First-principles data

[r2SCAN meta-GGA] amorphous oxide of In and Zn in the atomic ratio 1:5, Zn atom (with a share of the trapped electrons; neighbours O at 1.96, 1.98 and 1.99 Å; nearest metal Zn at 2.34 Å; 4.86 Å from the defect) at interstitial H (charge -1; as a hydroxyl; nearest metals Zn at 2.3 Å, Zn at 2.3 Å, Zn at 2.6 Å, In at 2.6 Å and In at 2.6 Å) (remark: such values missed their lab check; a learned potential made the glass; metals trap two of the electrons, and in HSE06 such forms are almost never as stable as charge +1): C_Q(⁶⁷Zn) = 9.0 MHz, electric field gradient asymmetry parameter = 0.89
[LAK on r²SCAN geometries] amorphous In-Ga-Zn oxide (In:Ga:Zn = 2:3:1), Zn atom (bonded to 4 O; 2.39 Å from the defect) at interstitial H (charge +1; as a hydroxyl; nearest metals Zn at 2.3 Å, Zn at 2.4 Å, Ga at 2.4 Å, Ga at 2.5 Å and In at 3.0 Å) (remark: such values missed their lab check; a learned potential made the glass): C_Q(⁶⁷Zn) = 10.8 MHz
[r²SCAN with semicore states] amorphous In-Zn oxide (In:Zn = 1:2), Zn atom (bonded to 4 O at 1.88 to 1.96 Å), defect-free, quenched sample 4 (remark: such values missed their lab check; a learned potential made the glass): C_Q(⁶⁷Zn) = 19.6 MHz
[HSE06 on r²SCAN geometries] amorphous In-Zn oxide (In:Zn = 1:3), Zn atom (bonded to 4 O; 2.95 Å from the defect) at an O vacancy (charge +2; the missing O was bonded to 1 In and 4 Zn; nearest metals Zn at 2.0 Å, Zn at 2.1 Å, Zn at 2.3 Å, In at 2.4 Å and Zn at 3.0 Å) (remark: such values missed their lab check; a learned potential made the glass; includes a lasting rearrangement of the glass): C_Q(⁶⁷Zn) = 23.8 MHz
[HSE06 on r²SCAN geometries] amorphous In-Ga-Zn oxide (In:Ga:Zn = 1:1:2), Zn atom (neighbours O at 1.87, 1.87 and 1.92 Å; nearest metal Zn at 2.83 Å; 2.45 Å from the defect) at an O vacancy (charge +2; the missing O was bonded to 2 In, 1 Ga and 1 Zn; nearest metals In at 2.3 Å, Zn at 2.5 Å, Ga at 2.8 Å, In at 2.8 Å and Ga at 3.0 Å) (remark: such values missed their lab check; a learned potential made the glass): C_Q(⁶⁷Zn) = 59.7 MHz, electric field gradient asymmetry parameter = 0.11
[LAK on r²SCAN geometries] amorphous In-Zn oxide (In:Zn = 5:1), Zn atom (bonded to 4 O; 3.99 Å from the defect) at an O vacancy (charge 0; the missing O was bonded to 3 In and 1 Zn; nearest metals In at 2.0 Å, In at 2.2 Å, In at 2.5 Å, Zn at 3.3 Å and In at 3.5 Å) (remark: such values missed their lab check; a learned potential made the glass; it may ionize in a larger cell): C_Q(⁶⁷Zn) = 25.0 MHz
[r²SCAN with semicore states] amorphous oxide of In and Zn in the atomic ratio 2:1, Zn atom (bonded to 5 O at 2.01 to 2.39 Å), defect-free, melt-quenched sample 4 (remark: such values missed their lab check; a learned potential made the glass): C_Q(⁶⁷Zn) = -11.1 MHz
[LAK on r²SCAN geometries] amorphous In-Ga-Zn oxide (In:Ga:Zn = 1:1:4), Zn atom (bonded to 4 O at 1.94 to 2.02 Å), defect-free, quenched sample 5 (remark: such values missed their lab check; a learned potential made the glass): C_Q(⁶⁷Zn) = -10.3 MHz
[r2SCAN meta-GGA] amorphous In-Zn oxide (In:Zn = 1:1), Zn atom (neighbours O at 1.92, 1.94 and 2.03 Å; H at 1.77 Å; nearest metal Zn at 2.73 Å; 1.77 Å from the defect) at an O vacancy holding one H (charge +1; as H on metal; the missing O was bonded to 1 In and 3 Zn; nearest metals Zn at 2.0 Å, In at 2.2 Å, Zn at 2.3 Å, In at 3.0 Å and Zn at 3.1 Å) (remark: such values missed their lab check; a learned potential made the glass; includes a lasting rearrangement of the glass): C_Q(⁶⁷Zn) = -13.4 MHz, electric field gradient asymmetry parameter = 0.48
[r2SCAN meta-GGA] amorphous phase of In-Ga-Zn-O with 3:1:2 cation stoichiometry, Zn atom (bonded to 5 O; 3.56 Å from the defect) at interstitial H (charge +1; as a hydroxyl; nearest metals In at 2.4 Å, In at 2.4 Å, Ga at 2.4 Å, Zn at 2.6 Å and Zn at 3.2 Å) (remark: such values missed their lab check; a learned potential made the glass; the sign means little, as η is near 1): C_Q(⁶⁷Zn) = -12.3 MHz, electric field gradient asymmetry parameter = 0.93
[r²SCAN with semicore states] amorphous phase of In-Ga-Zn-O with 1:3:6 cation stoichiometry, Zn atom (bonded to 4 O at 1.96 to 2.02 Å), defect-free, melt-quenched sample 5 (remark: such values missed their lab check; a learned potential made the glass): C_Q(⁶⁷Zn) = 6.2 MHz
[LAK on r²SCAN geometries] amorphous InGaZnO4 of low density (5.24 g/cm³), Zn atom (bonded to 4 O; 3.06 Å from the defect) at an O vacancy with one H 2.5 Å away (charge -1; as H on metal; the missing O was bonded to 2 In and 2 Zn; the metals nearest to the vacant site are In at 1.7 Å, Zn at 1.8 Å, In at 2.1 Å, Zn at 2.3 Å and Ga at 3.4 Å) (remark: such values missed their lab check; a learned potential made the glass; it may ionize in a larger cell; metals trap two of the electrons, and in HSE06 such forms are almost never as stable as charge +1): C_Q(⁶⁷Zn) = -10.9 MHz
[LAK on r²SCAN geometries] amorphous oxide of Ga and Zn in the atomic ratio 1:2, Zn atom (bonded to 4 O at 1.94 to 2.05 Å), defect-free, melt-quenched sample 7 (remark: such values missed their lab check; a learned potential made the glass): C_Q(⁶⁷Zn) = -16.7 MHz
[r2SCAN meta-GGA] amorphous oxide of Ga and Zn in the atomic ratio 1:1, Zn atom (bonded to 4 O; 3.84 Å from the defect) at an O vacancy holding one H (charge -1; as H on metal; the missing O was bonded to 2 Ga and 1 Zn; nearest metals Ga at 1.4 Å, Ga at 2.0 Å, Zn at 2.0 Å, Ga at 3.3 Å and Ga at 3.5 Å) (remark: such values missed their lab check; a learned potential made the glass; metals trap two of the electrons; includes a lasting rearrangement of the glass): C_Q(⁶⁷Zn) = 27.4 MHz, electric field gradient asymmetry parameter = 0.21
[r²SCAN with semicore states] amorphous phase of In-Ga-Zn-O with 2:1:3 cation stoichiometry, Zn atom (bonded to 4 O at 1.94 to 2.17 Å), defect-free, melt-quenched sample 7 (remark: such values missed their lab check; a learned potential made the glass): C_Q(⁶⁷Zn) = 32.1 MHz
[r2SCAN meta-GGA] amorphous Ga-Zn oxide (Ga:Zn = 1:5), Zn atom (neighbours O at 1.92, 2.05 and 2.12 Å; H at 1.63 Å; nearest metal Zn at 2.95 Å; 1.63 Å from the defect) at an O vacancy holding one H (charge +1; as H on metal; the missing O was bonded to 4 Zn; nearest metals Zn at 1.8 Å, Zn at 1.9 Å, Zn at 2.6 Å, Zn at 2.7 Å and Zn at 3.1 Å) (remark: such values missed their lab check; a learned potential made the glass): C_Q(⁶⁷Zn) = 22.4 MHz, electric field gradient asymmetry parameter = 0.76
[LAK on r²SCAN geometries] amorphous In-Ga-Zn oxide (In:Ga:Zn = 1:3:2), Zn atom (neighbours O at 1.90, 1.95, 1.96 and 2.05 Å; nearest metal Ga at 2.79 Å; 2.31 Å from the defect) at an O vacancy (charge +2; the missing O was bonded to 1 In, 2 Ga and 1 Zn; nearest metals In at 2.1 Å, Zn at 2.3 Å, Ga at 2.4 Å, Ga at 2.4 Å and In at 2.8 Å) (remark: such values missed their lab check; a learned potential made the glass): C_Q(⁶⁷Zn) = 28.7 MHz, electric field gradient asymmetry parameter = 0.49
[r2SCAN meta-GGA] amorphous phase of In-Ga-Zn-O with 5:1:6 cation stoichiometry, Zn atom (bonded to 5 O; 3.76 Å from the defect) at an O vacancy holding one H (charge +1; as H on metal; the missing O was bonded to 3 In; nearest metals In at 2.1 Å, In at 2.3 Å, In at 2.5 Å, Zn at 3.4 Å and In at 3.5 Å) (remark: such values missed their lab check; a learned potential made the glass): C_Q(⁶⁷Zn) = 15.6 MHz, electric field gradient asymmetry parameter = 0.62
[LAK on r²SCAN geometries] amorphous oxide of Ga and Zn in the atomic ratio 5:1, Zn atom (bonded to 4 O; 3.32 Å from the defect) at an O vacancy holding two H (charge +2; as one H on metal and a hydroxyl; the missing O was bonded to 3 Ga; nearest metals Ga at 1.8 Å, Ga at 2.0 Å, Ga at 2.2 Å, Ga at 3.1 Å and Zn at 3.6 Å) (remark: such values missed their lab check; a learned potential made the glass): C_Q(⁶⁷Zn) = -17.4 MHz
[r2SCAN meta-GGA] amorphous In-Ga-Zn oxide (In:Ga:Zn = 1:4:1), Zn atom (bonded to 5 O; 2.54 Å from the defect) at an O vacancy (charge 0; the missing O was bonded to 3 Ga and 1 Zn; nearest metals Ga at 1.4 Å, Ga at 1.8 Å, Ga at 2.4 Å, Zn at 2.5 Å and Ga at 3.7 Å) (remark: such values missed their lab check; a learned potential made the glass): C_Q(⁶⁷Zn) = -31.0 MHz, electric field gradient asymmetry parameter = 0.84
[r²SCAN with semicore states] amorphous phase of In-Ga-Zn-O with 5:1:3 cation stoichiometry, Zn atom (bonded to 4 O at 1.97 to 2.04 Å), defect-free, melt-quenched sample 5 (remark: such values missed their lab check; a learned potential made the glass; the sign means little, as η is near 1): C_Q(⁶⁷Zn) = -10.4 MHz